1. tetragonal SrAg$_{2}$Se$_{2}$ (space group I4$_{1}$/amd): HSE theoretical bandgap energy 2.56 eV
2. tetragonal LiFe$_{2}$Ga$_{4}$ (space group P4/mmm), (101) surface: r²SCAN E$_{vac}$ − E$_{F}$ 3.77 eV